monoclinic Zr₈Co₂Rh (#12)
functional: r²SCAN
CIELAB lightness L*: 79
color coordinate a*: 1
CIE 1976 b* coordinate: 0.00
chroma C*: 1

tetragonal CaCu₆Sn₂ (#123)
functional: r²SCAN
CIELAB lightness L*: 82
color coordinate a*: -2
CIE 1976 b* coordinate: 5
chroma C*: 6

tetragonal LaIr₂In₇ (#139)
functional: r²SCAN
CIELAB lightness L*: 79
color coordinate a*: 4
CIE 1976 b* coordinate: 7
chroma C*: 8

cubic Na₆Au₂O (#225)
functional: r²SCAN
CIELAB lightness L*: 50
color coordinate a*: 23
CIE 1976 b* coordinate: -5
chroma C*: 24